Computed values

At the DFT-PBEsol level, Ta2WB4 in Imm2 shows a modulus of rigidity of 217 GPa and an elastic modulus of 532 GPa.

According to DFT-r2SCAN, ordered Hf0.5Zr0.5O2 in P2/c has a modulus of rigidity of 73 GPa and an elastic modulus of 192 GPa.

According to DFT-r2SCAN, Rh3Ga7 in Im-3m has a modulus of rigidity of 25 GPa and an elastic modulus of 71 GPa.

At the DFT-r2SCAN level, MgZrN2 in I4_1/amd shows a modulus of rigidity of 143 GPa and an elastic modulus of 345 GPa.

According to DFT-r2SCAN, PtGa2GeS4 in P1 has a modulus of rigidity of 47 GPa and an elastic modulus of 116 GPa.

According to DFT-r2SCAN, Cu4Zn3Sn in Im-3m has a modulus of rigidity of 36 GPa and an elastic modulus of 97 GPa.

According to DFT-r2SCAN, CsY4BiTe4 in R3m has a modulus of rigidity of 23 GPa and an elastic modulus of 60 GPa.

At the DFT-PBEsol level, Mo2TcGe in P42/mmc shows a modulus of rigidity of 112 GPa and an elastic modulus of 295 GPa.

According to DFT-r2SCAN, BeTiBO4 in Pnma has a modulus of rigidity of 96 GPa and an elastic modulus of 250 GPa.

According to r2SCAN+U, Fe2VF6 in P4_2/mnm has a modulus of rigidity of 33 GPa and an elastic modulus of 91 GPa.

At the DFT-r2SCAN level, Sc2S3 in C2/m shows a modulus of rigidity of 39 GPa and an elastic modulus of 97 GPa.

At the DFT-r2SCAN level, Ti5HgB8 in P-6m2 shows a modulus of rigidity of 156 GPa and an elastic modulus of 376 GPa.

According to r2SCAN+rVV10, Ga2TaO3 in P-31m has a modulus of rigidity of 40 GPa and an elastic modulus of 104 GPa.

At the r2SCAN+rVV10 level, LiBa2Bi in Fm-3m shows a modulus of rigidity of 13 GPa and an elastic modulus of 34 GPa.

At the r2SCAN+U level, VMoO5F in P2_1 shows a modulus of rigidity of 31 GPa and an elastic modulus of 72 GPa.

At the DFT-r2SCAN level, LuYO3 in P63/mmc shows a modulus of rigidity of 67 GPa and an elastic modulus of 176 GPa.

According to DFT-r2SCAN, KHf2Pt2BiSb2 in P3m1 has a modulus of rigidity of 29 GPa and an elastic modulus of 76 GPa.

At the r2SCAN+U level, Ni(ClO4)2 in Pa-3 shows a modulus of rigidity of 34 GPa and an elastic modulus of 81 GPa.

At the DFT-r2SCAN level, Li2Ni3Co3TiO9 in P31m shows a modulus of rigidity of 86 GPa and an elastic modulus of 223 GPa.

According to DFT-r2SCAN, Ge9O3N10 in P6_3/m has a modulus of rigidity of 53 GPa and an elastic modulus of 138 GPa.

According to DFT-r2SCAN, SmWO3N in P-1 has a modulus of rigidity of 47 GPa and an elastic modulus of 125 GPa.

According to r2SCAN+rVV10, In2GeTe in I-42d has a modulus of rigidity of 21 GPa and an elastic modulus of 54 GPa.

According to DFT-r2SCAN, Ta4CoSi in Cmme has a modulus of rigidity of 122 GPa and an elastic modulus of 311 GPa.

At the r2SCAN+rVV10 level, Bi4As2Se3 in P-3m1 shows a modulus of rigidity of 28 GPa and an elastic modulus of 69 GPa.